Calculations on Nb on Zr's site next to Sc on Zr's site in monoclinic ZrO2 (space group P21/c) (charge +1, spin 1/2, about C1 symmetry, nucleus: Zr with 7 O at 2.04 to 2.27 Å, 2.18 Å from the atom with the most spin) with r²SCAN on HSE06 geometries (remark: a lower, rearranged state exists; the isotropic part is numerically unsure by about 3 MHz; the isotropic part lacks core polarization; in a test radical the isotropic part was over 25% off the all-electron value) yield an a_iso(⁹¹Zr) of 9.58 MHz.